Relaxed structures from a DFT study of the gas-phase protolysis RhH(CO)4 + CH3SH → Rh(CH3S)(CO)4 + H2

They can include metastable forms and fragments. Learned potentials proposed many of the starting structures.

A free molecule (5 C, 3 H, 4 O, 1 Rh and 1 S atoms, singlet), relaxed in ωB97X-D3(BJ):
14
pbc="F F F"
Rh -0.367 0.485 0.718
C 0.765 -1.327 -1.831
H 0.993 -0.387 -2.355
H 1.624 -1.609 -1.206
H 0.615 -2.114 -2.586
S -0.767 -1.227 -0.884
C 0.999 -0.763 1.384
O 1.761 -1.538 1.713
C -0.239 1.635 -0.872
O -0.187 2.235 -1.836
C 0.033 1.882 1.983
O 0.285 2.708 2.721
C -2.229 0.127 1.36
O -3.287 -0.106 1.692
